{"compound": "ZnBe₇O₈", "space_group": "P-4m2", "method": "r2SCAN", "bulk modulus [GPa]": 213}